| crystal | space group | system | method | remark | result |
|---|---|---|---|---|---|
| TaN | - | (10-10) film, about 8 Å thick | r2SCAN | - | electronic DOS in a window of about ±0.2 eV centered on the Fermi energy 0.380 states/eV per atom |
| SnPt2S2Te4 | - | 2D slab | LDA | - | E_vac − E_VBM 5.50 eV |
| ScAlO3 (scandium aluminum oxide) | C2/m, #12 | - | PBE | doubtful | hole conductivity effective mass (directional harmonic mean) 2.307 mₑ |
| Ag5AuInSn intermetallic | I2_12_12_1, #24 | - | PBEsol | doubtful | electronic DOS in a window of about ±0.4 eV centered on the Fermi energy 0.311 states/eV per atom |
| SnGe4STe4(11-20) slab | R3m, #160 | 8.4 Å film | r2SCAN | - | E_vac − E_VBM 4.78 eV |
| SrLi4CTe | R3m | - | HSE06 | - | computed direct band gap 0.856 eV |
| NbSe2 | P63/mmc | sheet, 1 layer | PBE+D3(BJ) | - | cleavage energy Ecl 0.63 J m⁻² |
| Bi4O4Cl3Br | Amm2, #38 | 2D slab, 2 layers | r2SCAN+D4 | doubtful | E_vac − E_VBM 7.63 eV |
| HfZr2TiN4 (hafnium zirconium titanium nitride) | Pmm2, #25 | - | PBE | - | unit-cell parameter a 3.186 Å; b-axis lattice constant 4.514 Å; lattice parameter c 6.375 Å |
| AlZrNi2In intermetallic | Cmmm, #65 | - | PBEsol | - | enthalpy of formation -0.38 eV/atom |
| CdZnS2 (cadmium zinc sulfide) | R3m, #160 | (11-20) slab, 5.9 Å film | PBE+D3(BJ) | - | conduction band minimum below the vacuum level 3.83 eV |
| Ba2GeSi | - | (010) slab, about 8 Å thick (on the ordered crystal's own axes), with Pb for the outermost Si | PBE+D3(BJ) | - | work function Φ 3.03 eV |
| Mg3Al2O6 (magnesium aluminum oxide) | R3m, #160 | neutral aluminum-site vacancy (6-fold site), 44-atom cell, from the pure elements | r2SCAN | - | E_form 11.23 eV |
| BaSrF2Cl2(110) slab | Imma, #74 | 4.3 Å film | PBE+D4 | doubtful: it includes the strain energy of another functional's geometry | surface energy per unit area 0.37 J m⁻² |
| MgZnTe2 | R3m | (11-20) surface, 8.8 Å film | PBE | doubtful: it includes the strain energy of another functional's geometry | surface energy per unit area 0.30 J m⁻² |
| LiC6 (lithium carbide) | P6/mmm, #191 | (10-10) slab, 11.2 Å film | PBEsol | doubtful: it includes the strain energy of another functional's geometry | surface energy per unit area 3.95 J m⁻² |
| Mg2Y Laves phase(10-10) slab | - | 5.2 Å film | r2SCAN | doubtful: it includes the strain energy of another functional's geometry | surface energy per unit area 0.99 J m⁻² |
| Ti3NbAl2C2 | P3m1 | (11-20) surface, 6.1 Å film | PET-OMat-S (machine-learned potential) | - | surface energy per unit area 2.33 J m⁻² |
| SnGeSe2 | Pmc2_1, #26 | 2D slab, 1 layer | PET-OMat-S (machine-learned potential) | doubtful: it includes the strain energy of another functional's geometry | enthalpy of formation -0.30 eV/atom |
| wurtzite AlSb(10-10) slab | - | 11.3 Å film | PET-OMAD-S (machine-learned potential) | - | surface energy per unit area 0.54 J m⁻² |
| CoNiBr4 | C2/m | sheet, 1 layer | AM05 | - | magnetic moment per atom 0.83 μB per atom |
| CaZnF4 | I41/a | neutral Zn vacancy, 24-atom cell | PBE | - | average outward relaxation of the first-neighbor shell around the defect 0.503 Å; largest host-atom relaxation distance 0.914 Å |
| GeSi3O8 | C2, #5 | neutral lithium interstitial defect, 24-atom cell, from the pure elements | LDA | doubtful: it includes the strain energy of another functional's geometry | E_form -0.28 eV |
| Ta3CrTe3Se5 | - | sheet | MACE-MPA-0 (machine-learned potential) | - | E_mix (reference: Ta3CrSe8 and Ta3CrTe8 sheets of the same type) 4.550 meV per atom |